Calculated properties

Task: estimate the DFT (r2SCAN) result for monolayer NbOBr2 in the NbOI2 structure (biaxial strain: -1%, polarization reversal: uniform, lattice: fixed) (remark: not checked against measurements).
Answer: polarisation switching barrier 7.95 meV per 8-atom cell